Calculations on the (10-10) face of NiAs-type PdTe (thickness t = 10.8 Å) with r2SCAN yield a nearest-neighbor distance averaged over all atoms of 2.759 Å, a film thickness t from the outermost nuclear positions of 9.418 Å and a separation of the closest pair of atoms of 2.741 Å.
With LDA, we obtain for a neutral vacancy on the Sn sublattice (V_Sn) (next to 2 Se and 4 Te) in triclinic Sn2Ge5Se3Te4 [P1] (28 atoms per supercell, pure elements as reference) (remark: doubtful: it includes the strain energy of another functional's geometry) a formation energy of 1.42 eV.